Compound; Symmetry; Case; Method; Remark; Result
(10-10)-oriented SnY2C surface; P6_3/mmc; 12.4 Å thick; WC; -; vacuum work function 2.49 eV
TaBa2N3; C2/c; P on the N site (site 1 of 4), 1 out of 12; HSE06; -; "calculated largest spacing between adjacent energy levels near the Fermi level 2.474 eV; calculated energy separation between the highest filled and lowest empty states 2.474 eV"
MgCu4Sn-type Ni4LaMg; -; neutral La vacancy, relative to the pure elements, supercell of 24 atoms; LDA; doubtful: it includes the strain energy of another functional's geometry; formation enthalpy 3.09 eV
thortveitite (Sc2Si2O7); C2/m; Lu substituting for Sc, 1 in 6; r²SCAN; -; "a-axis lattice constant 6.565 Å; lattice constant b 8.562 Å; c-axis lattice parameter 4.694 Å; average nearest-neighbor distance at the 6-coordinate dopant site 2.238 Å; change in average atomic volume 1.240 %"
Ga5As4Sb; I-4m2; neutral Ga antisite on the As site (site 2 of 2), relative to the pure elements, supercell of 30 atoms; SevenNet-l3i5 (machine-learned potential); -; formation enthalpy 1.14 eV
(11-20)-oriented Au2InSb surface; R-3m; 10.4 Å thick; HSE12s; doubtful: it includes the strain energy of another functional's geometry; surface energy γ 0.57 J/m^2
(110)-oriented V3SiC surface; Cmcm; 11.5 Å thick; HSE06; -; vacuum work function 3.62 eV
AlAg2Pd3; C2/m; Pb on the Al site, 1 out of 6; r2SCAN+rVV10; -; density of states within about 0.4 eV of the Fermi energy 0.268 states/eV per atom